Calculated properties

- SrCu2O2 [I41/amd], based on the r2SCAN crystal structure: G0W0@r²SCAN, plus r²SCAN's shift by spin-orbit coupling computed least direct gap 3.22 eV; vs experiment: band gap = 3.2 eV (p-type)
- kesterite-type Cu2ZnSnS4, based on the r2SCAN crystal structure: G0W0@r²SCAN computed least direct gap 1.18 eV
- Tl2Cu2SnS4 [Ibam], based on the r2SCAN crystal structure: G0W0@HSE06 computed least direct gap 1.94 eV
- RbLiBiF6 [P-31c]: HSE06 computed least direct gap 1.60 eV, computed band gap with spin-orbit coupling 1.47 eV